Calculated properties

VW2Ir3 (Pmmm) | r²SCAN | principal component of the electric field gradient at the vanadium site: -2.49 ×10²¹ V/m² | V quadrupolar asymmetry parameter ηQ: 0.58 | V quadrupolar coupling magnitude: 3.13 MHz | highest nuclear quadrupole resonance frequency of vanadium: 0.648 MHz | principal component of the electric field gradient at the tungsten site: -4.83 ×10²¹ V/m² | W quadrupolar asymmetry parameter ηQ: 0.84
AgRbCsF4 (Cmcm) | r²SCAN | principal component of the electric field gradient at the cesium site: -2.19 ×10²¹ V/m² | Cs quadrupolar asymmetry parameter ηQ: 0.02 | Cs quadrupolar coupling magnitude: 0.181 MHz | highest nuclear quadrupole resonance frequency of cesium: 0.039 MHz | principal component of the electric field gradient at the rubidium site: -1.22 ×10²¹ V/m² | Rb quadrupolar asymmetry parameter ηQ: 0.15
C20H32CoN6O12 (P-1) | r²SCAN+rVV10 | principal component of the electric field gradient at the cobalt site: -16.9 ×10²¹ V/m² | Co quadrupolar asymmetry parameter ηQ: 0.64 | Co quadrupolar coupling magnitude: 172 MHz | highest nuclear quadrupole resonance frequency of cobalt: 35.3 MHz
Al5Rh6Ni (Cmmm) | r²SCAN | principal component of the electric field gradient at the nickel site: -3.92 ×10²¹ V/m² | Ni quadrupolar asymmetry parameter ηQ: 0.97 | Ni quadrupolar coupling magnitude: 15.3 MHz | highest nuclear quadrupole resonance frequency of nickel: 8.79 MHz
RhLa2CaSr (P4/mmm) | r²SCAN | principal component of the electric field gradient at the rhodium site: -16.9 ×10²¹ V/m² | Rh quadrupolar asymmetry parameter ηQ: 0.00
Pd3IrLa2Si4 (P-4m2) | r²SCAN | principal component of the electric field gradient at the lanthanum site: 2.57 ×10²¹ V/m² | La quadrupolar asymmetry parameter ηQ: 1 | La quadrupolar coupling magnitude: 12.8 MHz | highest nuclear quadrupole resonance frequency of lanthanum: 2.45 MHz
PdMo2Hf3 (Cmmm) | r²SCAN | principal component of the electric field gradient at the molybdenum site: -4.80 ×10²¹ V/m² | Mo quadrupolar asymmetry parameter ηQ: 0.48 | Mo quadrupolar coupling magnitude: 2.55 MHz | highest nuclear quadrupole resonance frequency of molybdenum: 0.735 MHz | principal component of the electric field gradient at the palladium site: 10.0 ×10²¹ V/m² | Pd quadrupolar asymmetry parameter ηQ: 0.21
Sn2ScLa2 (P4/mbm) | r²SCAN | principal component of the electric field gradient at the lanthanum site: 5.30 ×10²¹ V/m² | La quadrupolar asymmetry parameter ηQ: 0.12 | La quadrupolar coupling magnitude: 26.4 MHz | highest nuclear quadrupole resonance frequency of lanthanum: 5.64 MHz | principal component of the electric field gradient at the scandium site: 3.19 ×10²¹ V/m² | Sc quadrupolar asymmetry parameter ηQ: 0.00
Sb2I2F11 (C2) | r²SCAN+rVV10 | principal component of the electric field gradient at the antimony site: 18.4 ×10²¹ V/m² | Sb quadrupolar asymmetry parameter ηQ: 0.05 | Sb quadrupolar coupling magnitude: 242 MHz | highest nuclear quadrupole resonance frequency of antimony: 72.5 MHz | principal component of the electric field gradient at the iodine site: 111 ×10²¹ V/m² | I quadrupolar asymmetry parameter ηQ: 0.95
Ca5SnBr12 (C2/m) | r²SCAN+rVV10 | principal component of the electric field gradient at the tin site: 2.27 ×10²¹ V/m² | Sn quadrupolar asymmetry parameter ηQ: 0.00
Rh2Mg3Si3 (Pnma) | r²SCAN | principal component of the electric field gradient at the rhodium site: -4.78 ×10²¹ V/m² | Rh quadrupolar asymmetry parameter ηQ: 0.74
C10H10Br2Cl6N2Sn (P21/c) | r²SCAN+rVV10 | principal component of the electric field gradient at the nitrogen site: 2.63 ×10²¹ V/m² | N quadrupolar asymmetry parameter ηQ: 0.80 | N quadrupolar coupling magnitude: 1.30 MHz | highest nuclear quadrupole resonance frequency of nitrogen: 1.23 MHz | principal component of the electric field gradient at the tin site: 3.32 ×10²¹ V/m² | Sn quadrupolar asymmetry parameter ηQ: 0.33
Ga4CuRh3Sr2 (P-4m2) | r²SCAN | principal component of the electric field gradient at the strontium site: 1.64 ×10²¹ V/m² | Sr quadrupolar asymmetry parameter ηQ: 0.92 | Sr quadrupolar coupling magnitude: 12.1 MHz | highest nuclear quadrupole resonance frequency of strontium: 1.87 MHz | principal component of the electric field gradient at the copper site: 4.83 ×10²¹ V/m² | Cu quadrupolar asymmetry parameter ηQ: 0.00
PuUSr2O6 (P21/c) | r²SCAN+U | principal component of the electric field gradient at the strontium site: -5.75 ×10²¹ V/m² | Sr quadrupolar asymmetry parameter ηQ: 0.59 | Sr quadrupolar coupling magnitude: 42.4 MHz | highest nuclear quadrupole resonance frequency of strontium: 6.86 MHz
RhY2SrO6 (P21/c) | r²SCAN | principal component of the electric field gradient at the yttrium site: -10.5 ×10²¹ V/m² | Y quadrupolar asymmetry parameter ηQ: 0.80 | principal component of the electric field gradient at the strontium site: -13.3 ×10²¹ V/m² | Sr quadrupolar asymmetry parameter ηQ: 0.59 | Sr quadrupolar coupling magnitude: 98.2 MHz | highest nuclear quadrupole resonance frequency of strontium: 15.9 MHz
Ca2PbSnCl8 (P2/m) | r²SCAN+rVV10 | principal component of the electric field gradient at the calcium site: 1.04 ×10²¹ V/m² | Ca quadrupolar asymmetry parameter ηQ: 0.64 | Ca quadrupolar coupling magnitude: 1.03 MHz | highest nuclear quadrupole resonance frequency of calcium: 0.210 MHz | principal component of the electric field gradient at the lead site: -3.84 ×10²¹ V/m² | Pb quadrupolar asymmetry parameter ηQ: 0.90
Al2CoZr3Hf3 (P-62m) | r²SCAN | principal component of the electric field gradient at the hafnium site: 3.42 ×10²¹ V/m² | Hf quadrupolar asymmetry parameter ηQ: 0.89 | Hf quadrupolar coupling magnitude: 278 MHz | highest nuclear quadrupole resonance frequency of hafnium: 54.6 MHz | principal component of the electric field gradient at the zirconium site: -8.78 ×10²¹ V/m² | Zr quadrupolar asymmetry parameter ηQ: 0.37
Pd12Au6Sn (R-3) | r²SCAN | principal component of the electric field gradient at the tin site: -0.42 ×10²¹ V/m² | Sn quadrupolar asymmetry parameter ηQ: 0.00
BiCa (P63/mmc) | r²SCAN+rVV10 | principal component of the electric field gradient at the calcium site: -0.47 ×10²¹ V/m² | Ca quadrupolar asymmetry parameter ηQ: 0.00 | Ca quadrupolar coupling magnitude: 0.462 MHz | highest nuclear quadrupole resonance frequency of calcium: 0.099 MHz | principal component of the electric field gradient at the bismuth site: 96.5 ×10²¹ V/m² | Bi quadrupolar asymmetry parameter ηQ: 0.00
Sc4SnBiO (Cmcm) | r²SCAN | principal component of the electric field gradient at the tin site: -1.91 ×10²¹ V/m² | Sn quadrupolar asymmetry parameter ηQ: 0.83 | principal component of the electric field gradient at the bismuth site: -4.61 ×10²¹ V/m² | Bi quadrupolar asymmetry parameter ηQ: 0.37 | Bi quadrupolar coupling magnitude: 47.1 MHz | highest nuclear quadrupole resonance frequency of bismuth: 7.76 MHz
Rb3GeSe3 (C2/m) | r²SCAN+rVV10 | principal component of the electric field gradient at the germanium site: -3.55 ×10²¹ V/m² | Ge quadrupolar asymmetry parameter ηQ: 0.04 | Ge quadrupolar coupling magnitude: 16.8 MHz | highest nuclear quadrupole resonance frequency of germanium: 2.80 MHz
Sn3InSc2 (I41/amd) | r²SCAN | principal component of the electric field gradient at the scandium site: 0.16 ×10²¹ V/m² | Sc quadrupolar asymmetry parameter ηQ: 0.02 | Sc quadrupolar coupling magnitude: 0.858 MHz | highest nuclear quadrupole resonance frequency of scandium: 0.184 MHz | principal component of the electric field gradient at the indium site: 1.23 ×10²¹ V/m² | In quadrupolar asymmetry parameter ηQ: 0.00
MoRbF6 (Immm) | r²SCAN+U | principal component of the electric field gradient at the rubidium site: -1.34 ×10²¹ V/m² | Rb quadrupolar asymmetry parameter ηQ: 0.29 | Rb quadrupolar coupling magnitude: 4.32 MHz | highest nuclear quadrupole resonance frequency of rubidium: 2.19 MHz | principal component of the electric field gradient at the molybdenum site: 17.5 ×10²¹ V/m² | Mo quadrupolar asymmetry parameter ηQ: 0.06
WZr2B6 (P6/mmm) | r²SCAN | principal component of the electric field gradient at the boron site: -0.45 ×10²¹ V/m² | B quadrupolar asymmetry parameter ηQ: 0.08 | B quadrupolar coupling magnitude: 0.446 MHz | highest nuclear quadrupole resonance frequency of boron: 0.223 MHz
SrAu3Al4 (P4/mmm) | r²SCAN | principal component of the electric field gradient at the strontium site: 4.86 ×10²¹ V/m² | Sr quadrupolar asymmetry parameter ηQ: 0.00 | Sr quadrupolar coupling magnitude: 35.8 MHz | highest nuclear quadrupole resonance frequency of strontium: 5.97 MHz | principal component of the electric field gradient at the aluminum site: 0.88 ×10²¹ V/m² | Al quadrupolar asymmetry parameter ηQ: 0.22
Mo2Br8Cl (C2/m) | r²SCAN+U+rVV10 | principal component of the electric field gradient at the molybdenum site: 5.36 ×10²¹ V/m² | Mo quadrupolar asymmetry parameter ηQ: 0.40 | Mo quadrupolar coupling magnitude: 2.85 MHz | highest nuclear quadrupole resonance frequency of molybdenum: 0.831 MHz | principal component of the electric field gradient at the chlorine site: 20.3 ×10²¹ V/m² | Cl quadrupolar asymmetry parameter ηQ: 0.18
Zn6Zr3Sc (P21/m) | r²SCAN | principal component of the electric field gradient at the scandium site: -1.31 ×10²¹ V/m² | Sc quadrupolar asymmetry parameter ηQ: 0.31 | Sc quadrupolar coupling magnitude: 6.97 MHz | highest nuclear quadrupole resonance frequency of scandium: 1.48 MHz
Ir2RuY3 (P-3m1) | r²SCAN | principal component of the electric field gradient at the ruthenium site: -0.06 ×10²¹ V/m² | Ru quadrupolar asymmetry parameter ηQ: 0.00 | Ru quadrupolar coupling magnitude: 0.675 MHz | highest nuclear quadrupole resonance frequency of ruthenium: 0.203 MHz
SnPd6La (P4/mmm) | r²SCAN | principal component of the electric field gradient at the lanthanum site: -0.74 ×10²¹ V/m² | La quadrupolar asymmetry parameter ηQ: 0.00 | La quadrupolar coupling magnitude: 3.68 MHz | highest nuclear quadrupole resonance frequency of lanthanum: 0.789 MHz | principal component of the electric field gradient at the tin site: -4.73 ×10²¹ V/m² | Sn quadrupolar asymmetry parameter ηQ: 0.00
RhTl2RbBr6 (P21/c) | r²SCAN+rVV10 | principal component of the electric field gradient at the rubidium site: 3.16 ×10²¹ V/m² | Rb quadrupolar asymmetry parameter ηQ: 0.76 | Rb quadrupolar coupling magnitude: 10.2 MHz | highest nuclear quadrupole resonance frequency of rubidium: 5.56 MHz | principal component of the electric field gradient at the thallium site: 3.40 ×10²¹ V/m² | Tl quadrupolar asymmetry parameter ηQ: 0.61
In5La3O12 (Ia-3d) | r²SCAN | principal component of the electric field gradient at the lanthanum site: 5.52 ×10²¹ V/m² | La quadrupolar asymmetry parameter ηQ: 0.28 | La quadrupolar coupling magnitude: 27.5 MHz | highest nuclear quadrupole resonance frequency of lanthanum: 5.85 MHz | principal component of the electric field gradient at the oxygen site: 5.72 ×10²¹ V/m² | O quadrupolar asymmetry parameter ηQ: 0.71
Na4AgTeO6 (C2/c) | r²SCAN | principal component of the electric field gradient at the silver site: -5.41 ×10²¹ V/m² | Ag quadrupolar asymmetry parameter ηQ: 0.54 | principal component of the electric field gradient at the tellurium site: 8.09 ×10²¹ V/m² | Te quadrupolar asymmetry parameter ηQ: 0.24